Relaxed structures from a DFT study of the reaction Ru(acac)2(CO)2* → Ru(acac)(CO)2* + acac* on Ru(0001) precovered with 4.4 C2H5 per nm²

They can include metastable forms and reference structures, such as a clean host or a free molecule. Learned potentials proposed many of the starting structures, and made any amorphous part.

A slab (C14H35Ru100), relaxed in rev-vdW-DF2 with the first 50 atoms held:
149
Lattice="13.5531 0 0 -6.7765 11.7373 0 0 0 27.5" pbc="T T F"
Ru 0 1.565 6
Ru 2.711 1.565 6
Ru 5.421 1.565 6
Ru 8.132 1.565 6
Ru 10.842 1.565 6
Ru -1.355 3.912 6
Ru 1.355 3.912 6
Ru 4.066 3.912 6
Ru 6.777 3.912 6
Ru 9.487 3.912 6
Ru -2.711 6.26 6
Ru 0 6.26 6
Ru 2.711 6.26 6
Ru 5.421 6.26 6
Ru 8.132 6.26 6
Ru -4.066 8.607 6
Ru -1.355 8.607 6
Ru 1.355 8.607 6
Ru 4.066 8.607 6
Ru 6.776 8.607 6
Ru -5.421 10.955 6
Ru -2.711 10.955 6
Ru 0 10.955 6
Ru 2.711 10.955 6
Ru 5.421 10.955 6
Ru 1.355 0.782 8.138
Ru 4.066 0.782 8.138
Ru 6.777 0.782 8.138
Ru 9.487 0.782 8.138
Ru 12.198 0.782 8.138
Ru 0 3.13 8.138
Ru 2.711 3.13 8.138
Ru 5.421 3.13 8.138
Ru 8.132 3.13 8.138
Ru 10.843 3.13 8.138
Ru -1.355 5.477 8.138
Ru 1.355 5.477 8.138
Ru 4.066 5.477 8.138
Ru 6.777 5.477 8.138
Ru 9.487 5.477 8.138
Ru -2.711 7.825 8.138
Ru 0 7.825 8.138
Ru 2.711 7.825 8.138
Ru 5.421 7.825 8.138
Ru 8.132 7.825 8.138
Ru -4.066 10.172 8.138
Ru -1.355 10.172 8.138
Ru 1.355 10.172 8.138
Ru 4.066 10.172 8.138
Ru 6.777 10.172 8.138
Ru 2.731 10.943 10.246
Ru 5.415 10.951 10.246
Ru -0.008 1.551 10.278
Ru 2.716 1.569 10.283
Ru 5.426 1.566 10.277
Ru 8.131 1.575 10.289
Ru 10.849 1.564 10.281
Ru -1.365 3.922 10.268
Ru 1.378 3.912 10.255
Ru 4.074 3.905 10.271
Ru 6.786 3.916 10.273
Ru 9.492 3.917 10.302
Ru -2.709 6.268 10.26
Ru -0.008 6.27 10.273
Ru 2.72 6.268 10.267
Ru 5.441 6.254 10.271
Ru 8.136 6.255 10.288
Ru -4.049 8.599 10.263
Ru -1.364 8.607 10.255
Ru 1.349 8.598 10.25
Ru 4.061 8.617 10.274
Ru 6.768 8.618 10.291
Ru -2.692 10.949 10.279
Ru -0.006 10.948 10.277
Ru -5.435 10.963 10.276
Ru 1.382 0.815 12.327
Ru 4.046 0.809 12.325
Ru 6.765 0.804 12.339
Ru 9.498 0.778 12.336
Ru 0.028 3.13 12.303
Ru 2.76 3.092 12.327
Ru 5.431 3.135 12.335
Ru 8.119 3.146 12.343
Ru 10.822 3.123 12.345
Ru 6.807 5.44 12.336
Ru 1.345 5.486 12.326
Ru 4.09 5.476 12.344
Ru 0.014 7.846 12.318
Ru 5.4 7.84 12.343
Ru 8.106 7.834 12.331
Ru 1.39 10.131 12.321
Ru -4.078 10.198 12.33
Ru 12.234 0.812 12.395
Ru -1.258 5.447 12.383
Ru 9.505 5.465 12.357
Ru -2.704 7.781 12.398
Ru 2.764 7.757 12.382
Ru -1.332 10.199 12.409
Ru 4.036 10.214 12.395
Ru 6.835 10.154 12.382
C -0.016 4.792 14.075
H 1.117 5.104 14.134
C 3.864 6.989 14.113
C 7.986 9.507 14.081
H 1.731 10.38 14.15
C 2.8 10.86 14.066
H 9.313 0.248 14.193
H 0.099 3.652 14.195
H 4.251 5.893 14.205
H 8.133 8.366 14.192
H -4.485 9.907 14.202
H 4.83 7.564 14.326
H 6.869 0.59 14.429
C 12.448 1.226 14.503
H 11.248 3.098 14.517
H 9.96 5.414 14.489
C -2.863 7.518 14.532
C -1.182 10.488 14.537
H -0.08 1.57 14.728
H 12.374 0.22 14.936
H -1.819 7.408 14.858
H -3.214 8.474 14.947
H -0.471 9.714 14.875
C 6.013 0.132 15.013
H 5.186 0.858 14.976
H -2.166 10.232 14.959
C 11.42 2.166 15.122
C 9.831 6.376 15.063
H 8.756 6.605 15.056
H 10.433 1.699 15.237
H 2.313 7.997 15.335
H 2.314 6.233 15.428
C 2.965 7.115 15.364
H 3.889 9.521 15.427
C 7.341 9.892 15.423
C 3.395 10.499 15.443
C -0.481 5.244 15.469
H 6.302 9.537 15.474
H -6.215 10.983 15.548
H -1.537 5.008 15.64
H -0.346 6.329 15.58
H 4.14 11.243 15.746
H 6.412 0.128 16.047
H 11.735 2.54 16.116
H -3.459 6.092 16.102
H 2.614 10.476 16.224
H 0.11 4.748 16.26
H 3.568 7.157 16.289
H 7.898 9.453 16.27
